{"formula": "adsorbate-free AlN(10-10)", "case": "etch step *AlCl2 + Cl2(g) → *AlCl2-Cl + Cl (on 1 Al and 1 N) (Cl2 splitting its Cl-Cl bond; once the site has reacted with 2 Cl2), 0.93 nm² slab cell", "xc": "HSE06-D3(BJ)//r²SCAN+rVV10", "remark": "not checked against measurements; a barrierless path may exist; a higher saddle may lie on the way; a lower path may exist; other bonds change too; the product is barely a minimum; the product isn't quite the equation's; the saddle covers only a later part of the step; the saddle covers only part of the step", "reverse barrier [eV]": 0.00}
{"formula": "Zr2Al", "sg": "I4/mcm, no. 140", "xc": "LAK", "remark": "not checked against measurements", "ballistic conductance per area (across the (001) plane) [×10¹⁵ S/m²]": 0.607, "ballistic conductance per area (across the (100) plane) [×10¹⁵ S/m²]": 0.466, "ballistic conductance per area (across the (110) plane) [×10¹⁵ S/m²]": 0.467, "ballistic conductance per area (across the (101) plane) [×10¹⁵ S/m²]": 0.618, "ballistic conductance per area (across the (111) plane) [×10¹⁵ S/m²]": 0.586, "ballistic conductance per area (mean over all planes) [×10¹⁵ S/m²]": 0.551}
{"formula": "gaseous GaOI⁺", "case": "doublet, cation of: iodooxogallium", "xc": "ωB97X-D3(BJ)", "Hirshfeld charge on the Ga atom [e]": 0.84, "Hirshfeld charge on the O atom [e]": -0.11, "Hirshfeld charge on the I atom [e]": 0.27, "Hirshfeld spin population on the Ga atom": 0.05, "Hirshfeld spin population on the O atom": 0.95, "Hirshfeld spin population on the I atom": 0.00}
{"formula": "bare Mo(110) surface", "case": "reaction FC6H4NH2 → C6H5FN* + H* (by C-H scission), 1.12 nm² periodic slab, gas held at 10 Pa", "xc": "transition-state theory on rev-vdW-DF2//r²SCAN+rVV10", "remark": "this method missed its lab check on sticking probabilities; assumes that the H is carried off; with estimated vibrations", "log10 of the net rate per site in s⁻¹, ignoring competing reactions (150 °C)": 4.2, "log10 of the net rate per site in s⁻¹, ignoring competing reactions (250 °C)": 4.3, "log10 of the net rate per site in s⁻¹, ignoring competing reactions (350 °C)": 4.3, "log10 of the net rate per site in s⁻¹, ignoring competing reactions (450 °C)": 4.3}
{"formula": "beta-silicon nitride", "sg": "P6_3/m, no. 176", "case": "interstitial iridium, N↑ − N↓ equivalent to 0 μB at q = -1 and 1 μB at q = -2", "xc": "r²SCAN", "remark": "one charge is never the lowest (negative U); this method missed its lab check", "transition level above valence band (-1/-2) [eV]": 4.17, "transition level below conduction band (-1/-2) [eV]": 0.82}
{"formula": "RhSi", "sg": "Pnma, no. 62", "case": "Cl substituting for Rh in an off-center position", "xc": "RPBE", "remark": "not checked against measurements; may depend on the cell's size", "formation energy relative to that of Cl's most stable site (extreme Rh-rich limit, where a native defect costs no energy) [eV]": 4.00, "formation energy relative to that of Cl's most stable site (extreme Si-rich limit, where a native defect costs no energy) [eV]": 0.00, "formation energy relative to that of Cl's most stable site (chemical potentials midway between their two extremes) [eV]": 1.16}
{"formula": "the aqueous oxidation of the Ge-H bond of GeH(SiH3)F-H (a cluster model of SiGe) by HO2⁻", "case": "3 further explicit waters, etchant at 1 mol/L, multistep oxidation", "xc": "PBE0-D3(BJ)/SMD//B3LYP-D4", "remark": "this method missed its lab check; ωB97M-V's barriers for Ge and SiGe are far above those from measured etch rates", "Gibbs energy barrier at 25 °C (largest rise from the reactants or any minimum reached first) [kJ/mol]": 101.3, "log10 of the Eyring rate per bond in s⁻¹ (25 °C, 1 mol/L of etchant)": -5.0}
{"formula": "isolated F⁰–Rb⁰ atom pair", "case": "lowest electronic state found, head-on collision, vs. center-of-mass energy", "xc": "scalar-relativistic r²SCAN", "remark": "not checked against measurements", "distance of closest approach (at 1 eV) [Å]": 1.550, "distance of closest approach (at 3 eV) [Å]": 1.483, "distance of closest approach (at 10 eV) [Å]": 1.324, "distance of closest approach (at 30 eV) [Å]": 1.104, "distance of closest approach (at 100 eV) [Å]": 0.864, "distance of closest approach (at 300 eV) [Å]": 0.658}
{"formula": "(2×2)-O/Ru(0001) (0.25 ML, hcp hollow)", "case": "C atom (bonded to H, 2 C and Ru; one of 4 alike) of intact adsorbed tricarbonyl(1,3-cyclohexadiene)ruthenium, surface concentration Γ = 0.99 nm⁻²", "xc": "RPBE ΔSCF on r²SCAN+rVV10 geometries", "remark": "its lab check passed, but had no case like this", "core-level C 1s binding energy (from the Fermi level, calibrated to one measured line) [eV]": 283.99}
{"formula": "gaseous Ru(dmbd)", "case": "name: (2,3-dimethylbutadiene)ruthenium", "xc": "ωB97M-V without VV10//ωB97X-D3(BJ)", "remark": "not checked against measurements", "mean static electronic polarizability [Å³]": 15.8}
{"formula": "isolated He⁰–Tl⁰ atom pair", "case": "most stable electronic state found", "xc": "scalar-relativistic r²SCAN", "energy of the next electron configuration found above the lowest (0.2 Å apart) [eV]": 0.99, "energy of the next electron configuration found above the lowest (0.25 Å apart) [eV]": 0.91, "energy of the next electron configuration found above the lowest (0.3 Å apart) [eV]": 0.70, "energy of the next electron configuration found above the lowest (0.35 Å apart) [eV]": 0.44, "energy of the next electron configuration found above the lowest (0.4 Å apart) [eV]": 0.27, "energy of the next electron configuration found above the lowest (0.45 Å apart) [eV]": 0.19}
{"formula": "a-In–Ga–Zn–O with cation ratio In:Ga:Zn = 1:2:1", "case": "In atom (bonded to 5 O; 2.56 Å from the defect) at interstitial H (charge -1; as H on metal; nearest metals Zn at 1.7 Å, In at 2.0 Å, In at 2.6 Å, Zn at 3.0 Å and Ga at 3.1 Å)", "xc": "r²SCAN", "remark": "such values missed their lab check, which had only other elements; a learned potential made the glass; usually not the lowest form at this charge", "quadrupole coupling C_Q of ¹¹⁵In [MHz]": -302, "field-gradient asymmetry η": 0.87}
{"formula": "monoclinic ZrO2(010) sandwiched between TiN(001) electrodes with an excess of 5.5 O atoms/nm²", "case": "Zr atom (bonded to 7 O at 2.08 to 2.34 Å; 2.6 Å from the defect's centre; 2.9 Å into the monoclinic ZrO2(010) from the electrode's outer plane) at interstitial H (2.0 Å into the monoclinic ZrO2(010) from the electrode's outer plane) in a stack", "xc": "PBEsol ΔSCF on r²SCAN geometries", "remark": "atoms' shifts narrowly missed their lab check; one small model of the interface; a final state screened by an electron from the metal, up to 1 eV under the poorly screened one; the oxide's binding energies are probably too high", "difference of the Zr 3d binding energy from that of gaseous ZrF4 (the solid's counted from the Fermi level, and the gas's from the vacuum level) [eV]": -9.11}
{"formula": "Mg_In + H near the interface of amorphous HfO2 on amorphous In2O3", "case": "a-In2O3 side of interface 1, d = 3.0 Å", "xc": "HSE06", "remark": "one site in one model; its depth differs with its charge", "net spin moment (charge state +2) [μB]": 0.00}
{"formula": "AlN (wurtzite), Mg content 16.7% and Ta content 8.33% of cation sites", "case": "uniform switching path through layered-hexagonal, (0001) film, ε_biax = 0%, one quasirandom Al36Mg8Ta4N48 cell", "xc": "r²SCAN", "remark": "not checked against measurements", "switching barrier [meV per formula unit]": 324.7, "energy of the reversed state relative to the start, with the dopants left in place [meV per formula unit]": 6.6, "spontaneous polarization (half the charge switched along c) [μC/cm²]": 127.2}
{"formula": "the gas-phase reaction AlMe2(CH2SiMe3) → AlMe2 + CH2SiMe3", "xc": "PBE0-D3(BJ)", "Al-C distance to the leaving ligand in the reactant [Å]": 1.951, "total Wiberg-Mayer bond order to the leaving ligand": 0.81, "relaxed force constant of the bond that breaks [N/m]": 222, "Bader charge on the leaving ligand in the reactant [e]": -0.77, "electronic dissociation energy to unrelaxed fragments [kJ/mol]": 392}
{"formula": "amorphous InGaZnO4 generated with a cooling rate of 270 K/ps", "case": "O atom (bonded to 1 In, 1 Ga and 2 Zn; 2.82 Å from the defect) at an O vacancy holding two H (charge +2; as one H on metal and a hydroxyl; the missing O was bonded to 2 In and 2 Zn; nearest metals Zn at 1.7 Å, Zn at 1.9 Å, In at 2.9 Å, In at 3.4 Å and Ga at 3.5 Å)", "xc": "LAK on r²SCAN geometries", "remark": "such values missed their lab check; a learned potential made the glass; includes a lasting rearrangement of the glass", "quadrupole coupling C_Q of ¹⁷O [MHz]": 1.16}
{"formula": "gas-phase electron-impact dissociative ionization e + CF3CHO → CF2CHO⁺ + F + 2e", "case": "parent molecule: trifluoroacetaldehyde", "xc": "B2GP-PLYP-D3(BJ)//ωB97X-D3(BJ)", "remark": "this method's mean absolute error is over its lab check's limit", "thermochemical threshold energy at 0 K [eV]": 13.95}
{"formula": "single Ti adatom on clean tetragonal W2N(001) (β-Mo2N structure)", "xc": "rev-vdW-DF2", "remark": "the surface is metastable, as it has a lower form", "distance to the nearest W atom (at the easiest hop's saddle) [Å]": 2.42, "height above the clean surface's outermost atom (at the easiest hop's saddle) [Å]": 1.60, "Bader charge (at the easiest hop's saddle) [e]": 0.75, "magnitude of its Hirshfeld spin moment (at the easiest hop's saddle) [μB]": 0.00}
{"formula": "the gas-phase dissociative ionization e⁻ + SnMe2Et → SnMeEt + CH3⁺ + 2 e⁻", "xc": "ωB97M-V//ωB97X-D3(BJ)", "remark": "not checked against measurements", "thermochemical threshold energy at 0 K [eV]": 11.42}
{"formula": "isolated H⁰–Sc⁰ atom pair", "case": "lowest electronic state found, head-on collision, vs. center-of-mass energy", "xc": "scalar-relativistic Hartree-Fock", "remark": "not checked against measurements", "distance of closest approach (at 1 eV) [Å]": 1.289, "distance of closest approach (at 3 eV) [Å]": 1.149, "distance of closest approach (at 10 eV) [Å]": 0.904, "distance of closest approach (at 30 eV) [Å]": 0.660, "distance of closest approach (at 100 eV) [Å]": 0.4423, "distance of closest approach (at 300 eV) [Å]": 0.2766}
{"formula": "amorphous indium gallium oxide (In:Ga = 2:1 in atomic ratio) with interstitial fluorine", "case": "fluoride bridging three In atoms when the charge is -1, In–F bonds 2.13 Å, 2.25 Å and 2.45 Å long, E_F at the conduction band bottom, F chemical potential taken from ½F2", "xc": "r²SCAN", "remark": "a learned potential made the glass; not checked against measurements; one site in one model", "formation energy (charge -1) [eV]": -2.90}
{"formula": "amorphous In-Ga-Zn oxide (In:Ga:Zn = 4:2:3)", "case": "O atom (neighbours In at 2.16 Å (which has 5 O), In at 2.27 Å (5 O), In at 2.29 Å (6 O), In at 2.38 Å (6 O); 2.02 Å from the defect) at an O vacancy (charge +2; the missing O was bonded to 3 In and 1 Ga; nearest metals In at 2.0 Å, In at 2.4 Å, In at 2.7 Å, Ga at 2.9 Å and In at 3.2 Å), 1 eV broadening, energy scale calibrated to ZnO's measured peak", "xc": "LAK with a full core hole on r²SCAN geometries", "remark": "such values missed their lab check; a learned potential made the glass", "onset of the O K-edge absorption (where the cross-section reaches 0.25 Mb) [eV]": 531.16, "centroid of the O K-edge absorption (over 528 to 548 eV) [eV]": 537.91, "peak energy of the O K-edge absorption (1st of 2 peaks) [eV]": 532.9, "peak energy of the O K-edge absorption (2nd of 2 peaks) [eV]": 537.8}
{"formula": "silicon nitride wet-etch step in which water, aided by NH3, cleaves the Si-N bond of the model cluster Si(NH2)2F-NHSiH3 in aqueous solution", "case": "microsolvated by 3 extra waters, 1 mol/L etchant, associative route", "xc": "ωB97M-V/SMD//B3LYP-D4", "remark": "this method missed its lab check; probably overstates the barrier, as another protonated group would leave first; another path, with a much lower barrier, may be taken instead; ωB97M-V's Si-N barriers are far below those from measured etch rates", "Gibbs energy barrier at 25 °C (largest rise from the reactants or any minimum reached first) [kJ/mol]": 51.8, "log10 of the Eyring rate per bond in s⁻¹ (25 °C, 1 mol/L of etchant)": 3.7}